Simulation summary

compound & case & theory & remark & isotropic B-11 hyperfine coupling of the atom with the most spin (charge state -1) [MHz] \\
\hline
Ge dangling bond (backed by two Si and one Ge) with B in place of the Ge near the interface of SiO2 on relaxed Si0.25Ge0.75(001) & z = 1.4 Å into Si$_{0.25}$Ge$_{0.75}$, with z = 0 at interface 1 & HSE06 & one site in one model; this method missed its lab check & 54.9 \\